Simulation summary

At the r²SCAN level, an In atom (bonded to 5 O; 2.67 Å from the defect) at interstitial H (charge +1; as a hydroxyl; nearest metals Zn at 2.5 Å, Zn at 2.5 Å, In at 2.6 Å, In at 2.7 Å and In at 2.8 Å) in a-In–Ga–Zn–O with cation ratio In:Ga:Zn = 1:3:2 (remark: such values missed their lab check, which had only other elements; a learned potential made the glass) shows a ¹¹⁵In NMR quadrupolar coupling parameter C_Q of -233 MHz and an electric-field-gradient (EFG) asymmetry η of 0.38.
According to HSE06 ΔSCF, a Ga atom (bonded to 2 O at 1.84 to 1.85 Å and 2 As at 2.42 to 2.46 Å; 1.9 Å from the defect's centre; 0.9 Å into the In0.5Ga0.5As from the interface) at an O vacancy (charge +2; at the interface) in a stack of Al2O3/In0.5Ga0.5As(001) stack (cation-terminated substrate) (remark: atoms' shifts narrowly missed their lab check; one small model of the interface; the alloy is an ordered stand-in) has a XPS binding-energy shift of Ga 2p from the same atom's defect-free value of 0.45 eV.
According to RPBE//rev-vdW-DF2, O2/Ir(100) (remark: the same calculation in rev-vdW-DF2 missed its lab check on binding energies) has a harmonic Gibbs free energy of adsorption at 10 Pa and 200 °C of -0.09 eV, a harmonic Gibbs free energy of adsorption at 10 Pa and 300 °C of 0.16 eV and a harmonic Gibbs free energy of adsorption at 10 Pa and 400 °C of 0.41 eV.
At the r2SCAN+rVV10//rev-vdW-DF2 level, the reaction AlI3* → AlI2* + I* on Al/Ir-terminated IrAl(110) precovered with 15.6 Ir per nm² (1.02 nm² cell) (remark: the same calculation in rev-vdW-DF2 missed its lab check on clean surfaces' barriers; a bond is so stretched that an adsorbate may be little more than its pieces; an adsorbed state may be short-lived; it may split as it lands) shows an activation energy from the adsorbed reactant of 0.34 eV.
At the DD-r2SCAN level, Ca on Ga's site next to interstitial F in wurtzite GaN (P63mc) (in its lowest form at each charge) (remark: not checked against measurements) shows a relaxation volume (charge state -1, electron reservoir at the VBM) of 17.8 Å^3, a relaxation volume of the defect with charge -1, electron chemical potential at the CBM of 11.8 Å^3, a linear strain dependence of the formation energy under in-plane biaxial tension on (001), defect charge -1, Fermi level pinned at the valence band edge of -362 meV/%, a strain sensitivity of the defect formation energy under [100] uniaxial tensile stress, signed minimum over orientations (q = -1, Fermi level at VBM) of -137 meV/% and an upper limit over orientations of the formation energy vs. tensile strain slope, uniaxial stress along [100], charge -1, Fermi energy at the valence band edge of -110 meV/%.
At the LAK on r2SCAN geometries level, a Zn atom (bonded to 4 O; 2.24 Å from the defect) at an O vacancy (charge +2; the missing O was bonded to 4 Zn; nearest metals Zn at 1.9 Å, Zn at 2.2 Å, Zn at 2.4 Å, Zn at 2.7 Å and Zn at 2.9 Å) in amorphous In-Ga-Zn oxide (In:Ga:Zn = 1:1:2) (remark: such values missed their lab check; a learned potential made the glass) shows a nuclear quadrupole coupling constant C_Q of ⁶⁷Zn of 28.5 MHz.
According to r2SCAN+rVV10//rev-vdW-DF2, ring opening of adsorbed cyclo[C(CC)CCCHCH] to adsorbed CHCHC(CC)CC on the mixed Al/Ru-terminated RuAl(110) surface (remark: not checked against measurements; the slab's lower magnetic state isn't used) has a reaction energy E_rxn, non-interacting separate adsorbates of 0.79 eV.
At the RPBE at r2SCAN's lattice level, a complex of a P-for-Si substitution and N in an interstitial position in 4H-SiC (4H polytype, charge +1, C1 symmetry, local vibrational mode: the highest of 4, mainly a stretch of C-N) shows an ω_harm of 1348 cm⁻¹.
At the PBEsol on rescaled r2SCAN geometries level, cleavage along the (110) plane of BaZrO3 (No. 221) (Pm-3m perovskite, cleavage through an atomic plane with its atoms shared between the two fracture surfaces, O termination on both) (remark: not checked against measurements) shows a relaxed work of separation W_sep in the 1×1 surface cell (both surfaces combined) of 2.58 J/m2.
At the r²SCAN level, cleavage through a sheet of Ag on Ru sites in the (0001) plane of Ru (P63/mmc) (3.95 Ag per nm² or 1 per 4 primitive cells of the plane, neutral cell, cut between atomic planes 2.13 Å apart) shows an energy per unit area to pull the two half-crystals rigidly apart by 0.25 Å of 0.419 J/m2, an energy per unit area to pull the two half-crystals rigidly apart by 0.45 Å of 1.037 J/m2, an energy per unit area to pull the two half-crystals rigidly apart by 0.53 Å of 1.303 J/m2, an energy per unit area to pull the two half-crystals rigidly apart by 0.65 Å of 1.699 J/m2, an energy per unit area to pull the two half-crystals rigidly apart by 0.9 Å of 2.470 J/m2 and an energy per unit area to pull the two half-crystals rigidly apart by 1.4 Å of 3.627 J/m2.
At the r2SCAN ΔSCF on r2SCAN+rVV10 geometries level, a surface Al atom (bonded to 3 O, and to S of the adsorbate; 0.4 Å above the adsorbate-free surface's top heavy atom) beside adsorbed atomic S on clean α-Al2O3(0001) surface (θ = 0.73 nm⁻²) (remark: its lab check passed, but had no case like this; its calibration, in a metal, may not carry over) shows an Al 2p3/2 BE (vs. E_vac of the adsorbate-free surface, one-point calibration to experiment) of 78.82 eV.
According to DD-PBE0 on HSE06 geometries, the Bi–vacancy pair (E center) in diamond cubic Si (No. 227) (charge +1, spin 1, about Cs symmetry, nucleus: Si with 4 Si at 2.36 Å, 5.92 Å from the atom with the most spin, mean of 2 alike) (remark: the ground state is unsure) has a Voronoi spin population of the atom of 0.017 electrons.